DFT results

Al2CN5Ti8 in P-3m1, Zn_Al defect, 25% Zn substitution by HSE06 -> density of states within about 0.4 eV of the Fermi energy 0.278 states/eV per atom
GePd4 in Cmmm by r2SCAN+SOC -> density of states within about 0.4 eV of the Fermi energy 0.441 states/eV per atom
Au5MnZn2 in Pbam, Mn_Zn^0 defect, 32-atom simulation cell by LDA -> density of states within about 0.4 eV of the Fermi energy 0.436 states/eV per atom, spin polarization near EF -28.10 %, net spin magnetization integrated over the cell 19.65 μ_B, highest spin moment of any atom 4.032 μ_B
BaScIrO6 in P312, neutral Li interstitial, 27-atom cell by r2SCAN (remark: doubtful) -> density of states within about 0.4 eV of the Fermi energy 0.340 states/eV per atom, spin polarization near EF 96.61 %, net spin magnetization integrated over the cell 7 μ_B
AlCu3S4 in I-42m, Te_S defect, 1-in-16 replacement by TM -> density of states within about 0.4 eV of the Fermi energy 0.620 states/eV per atom
V3AlC2 in P63/mmc, N substituting for C, 1 in 16 by SOGGA -> density of states within about 0.4 eV of the Fermi energy 0.500 states/eV per atom
Ta2MoAlN2 in P4/nmm, neutral Ta vacancy (site 1 of 2), 48-atom cell by MS1 -> density of states within about 0.4 eV of the Fermi energy 0.310 states/eV per atom
MoS8TiW2 in P3m1, W_Ti^0 defect, 48-atom simulation cell by GFN1-xTB (tight binding) -> density of states within about 0.4 eV of the Fermi energy 0.286 states/eV per atom
Mg5Sc3 in Cmmm, Mn substituting for Sc (14-fold site), 1 in 12 by PBEsol -> density of states within about 0.4 eV of the Fermi energy 0.874 states/eV per atom, spin polarization near EF -2.22 %, highest spin moment of any atom 3.832 μ_B
CMo2NTa2 in P-3m1 by HSE06 -> density of states within about 0.4 eV of the Fermi energy 0.430 states/eV per atom
As2CuPd7 in I4/mmm by r2SCAN+SOC -> density of states within about 0.4 eV of the Fermi energy 0.463 states/eV per atom
CoPdSb4 in P21/c by PBEsol -> density of states within about 0.4 eV of the Fermi energy 0.504 states/eV per atom